crystal & space group & method & remark & enthalpy of mixing ΔH$_{mix}$ from the P-3m1 end members HfSe$_{2}$ and TiSe$_{2}$ [meV/atom] \\
\hline
trigonal Hf$_{3}$TiSe$_{8}$ & P-3m1, No. 164 & DFT (LDA) & doubtful: it includes the strain energy of another functional's geometry & 14.00 \\
monoclinic HfTiSe$_{4}$ & P2/m, No. 10 & DFT (LDA) & doubtful: it includes the strain energy of another functional's geometry & 19.14 \\